{"compound": "α-cristobalite SiO2(101) with 4.9 Si-CH3 per nm²", "system": "recoil ejection of O from the surface, kick along the outward normal to the O atom, which has 2 O-Si bonds to the surface and lies 2.45 Å below the highest atom, 1.63 nm² cell at 0 K", "method": "DFT (r2SCAN)", "remark": "not checked against measurements", "frozen-geometry removal energy E_rem of neutral O [eV]": 9.51}
{"compound": "Cl-modified TiN(100) (1.4 Cl nm⁻² added to the bare surface)", "system": "recoil ejection of Cl from the surface, kick along the outward normal to the Cl atom, which has 1 Cl-Ti bond to the surface and is outermost, 0.71 nm² cell at 0 K", "method": "r²SCAN+rVV10 on r²SCAN geometries", "remark": "not checked against measurements", "frozen-geometry removal energy E_rem of neutral Cl [eV]": 4.63}
{"compound": "(111)-oriented copper with 4.6 × 10¹⁴ chlorine atoms/cm² added to its bare surface", "system": "recoil ejection of CuCl from the surface, kick along the outward normal to the group CuCl as a whole with ligands that it shared with its neighbours, which has 9 Cu-Cu and 2 Cl-Cu bonds to the surface and whose Cu lies 1.82 Å below the highest atom, 0.66 nm² cell at 0 K", "method": "PBEsol on r²SCAN geometries", "remark": "the same calculation in r2SCAN missed its lab check on differences between elements' cohesive energies", "frozen-fragment dissociation energy for loss of neutral CuCl [eV]": 5.04}
{"compound": "pristine Si(100) in the p(2×2) buckled-dimer reconstruction after an uptake of 13.5 H atoms nm⁻²", "system": "recoil ejection of SiH3 from the surface, kick along the outward normal to the group SiH3 as a whole, which has 1 Si-Si bond to the surface and whose Si lies 0.90 Å below the highest atom, 1.18 nm² cell at 0 K", "method": "DFT (r2SCAN)", "remark": "this method missed its lab check on differences between elements' cohesive energies", "frozen-fragment dissociation energy for loss of neutral SiH3 [eV]": 2.94}
{"compound": "(100) face of Si0.5Ge0.5 with a dimer reconstruction of 2×1 periodicity and one chemisorbed hydrogen per dimer atom", "system": "recoil ejection of H from the surface, kick along the outward normal to the H atom, which has 1 H-Ge bond to the surface and is outermost, 1.22 nm² cell at 0 K", "method": "RPBE on r²SCAN geometries", "remark": "not checked against measurements", "frozen-geometry removal energy E_rem of neutral H [eV]": 2.96}
{"compound": "Cl/Ge(100)-(2×1) (two Cl per dimer, one on each atom)", "system": "recoil ejection of GeCl from the surface, kick along the outward normal to the group GeCl as a whole, which has 3 Ge-Ge bonds to the surface and whose Ge lies 2.03 Å below the highest atom, 1.28 nm² cell at 0 K", "method": "DFT (r2SCAN)", "remark": "this method missed its lab check on differences between elements' cohesive energies", "frozen-fragment dissociation energy for loss of neutral GeCl [eV]": 4.82}
{"compound": "structurally rearranged amorphous Si3N4 surface bearing NH2 and NH groups", "system": "recoil ejection of H from the surface, kick along the outward normal to the H atom, which has 1 H-N bond to the surface and is outermost, 1.16 nm² cell at 0 K", "method": "DFT (r2SCAN)", "remark": "not checked against measurements; a learned potential made the glass", "frozen-geometry removal energy E_rem of neutral H [eV]": 5.16}
{"compound": "bare 4H-SiC(11-20)", "system": "recoil ejection of C from the surface, kick along the outward normal to the C atom, which has 3 C-Si bonds to the surface and is outermost, 1.07 nm² cell at 0 K", "method": "DFT (r2SCAN)", "remark": "not checked against measurements", "frozen-geometry removal energy E_rem of neutral C [eV]": 9.20}
{"compound": "amorphous Si2N2O with 1.7 NH2, 3.4 OH and 3.4 NH per nm²", "system": "recoil ejection of OH from the surface, kick along the outward normal to the group OH as a whole, which has 1 O-Si bond to the surface and whose O lies 1.02 Å below the highest atom, 1.18 nm² cell at 0 K", "method": "HSE06 on r²SCAN geometries", "remark": "not checked against measurements; a learned potential made the glass", "frozen-fragment dissociation energy for loss of neutral OH [eV]": 5.93}
{"compound": "monolayer of MoS2, then modified (S replaced by O: 2.9 per nm²)", "system": "recoil ejection of MoO from the surface, kick along the outward normal to the group MoO as a whole with ligands that it shared with its neighbours, which has 4 Mo-S, 1 Mo-O and 2 O-Mo bonds to the surface and whose Mo lies 1.66 Å below the highest atom, 1.40 nm² cell at 0 K", "method": "DFT (r2SCAN)", "remark": "not checked against measurements", "frozen-fragment dissociation energy for loss of neutral MoO [eV]": 15.39}
{"compound": "clean RuAl(110) surface", "system": "recoil ejection of Al from the surface, kick along the outward normal to the Al atom, which has 6 Al-Ru and 4 Al-Al bonds to the surface and lies 0.01 Å below the highest atom, 1.00 nm² cell at 0 K", "method": "DFT (r2SCAN)", "remark": "not checked against measurements; r2SCAN probably overstates the slab's magnetism", "frozen-geometry removal energy E_rem of neutral Al [eV]": 7.14}
{"compound": "rearranged form of amorphous InGaZnO4 with OH", "system": "recoil ejection of Ga(OH) from the surface, kick along the outward normal to the group Ga(OH) as a whole, which has 3 Ga-O bonds to the surface and whose Ga lies 2.48 Å below the highest atom, 1.16 nm² cell at 0 K", "method": "r²SCAN+rVV10 on r²SCAN geometries", "remark": "not checked against measurements; a learned potential made the glass", "frozen-fragment dissociation energy for loss of neutral Ga(OH) [eV]": 9.08}
{"compound": "amorphous HfO2 with 6.7 OH per nm², then modified (OH replaced by Cl: 0.8 per nm²)", "system": "recoil ejection of Cl from the surface, kick along the outward normal to the Cl atom, which has 1 Cl-Hf bond to the surface and is outermost, 1.19 nm² cell at 0 K", "method": "HSE06 on r²SCAN geometries", "remark": "not checked against measurements; a learned potential made the glass", "frozen-geometry removal energy E_rem of neutral Cl [eV]": 5.68}
{"compound": "clean (111) surface of aluminum", "system": "recoil ejection of Al from the surface, kick 50° from the outward normal at a random open azimuth to the Al atom, which has 9 Al-Al bonds to the surface and is outermost, 0.83 nm² cell at 0 K", "method": "r²SCAN+rVV10 on r²SCAN geometries", "remark": "the same calculation in r2SCAN missed its lab check on differences between elements' cohesive energies", "frozen-geometry removal energy E_rem of neutral Al [eV]": 4.36}
{"compound": "clean In0.5Ga0.5As(110) surface", "system": "recoil ejection of As from the surface, kick along the outward normal to the As atom, which has 2 As-In and 1 As-Ga bonds to the surface and is outermost, 1.46 nm² cell at 0 K", "method": "r²SCAN+rVV10 on r²SCAN geometries", "remark": "not checked against measurements", "frozen-geometry removal energy E_rem of neutral As [eV]": 5.38}
{"compound": "bare NiO(100)", "system": "recoil ejection of O from the surface, kick along the outward normal to the O atom, which has 5 O-Ni bonds to the surface and is outermost, 1.38 nm² cell at 0 K", "method": "r²SCAN+rVV10 on r²SCAN geometries", "remark": "not checked against measurements", "frozen-geometry removal energy E_rem of neutral O [eV]": 7.05}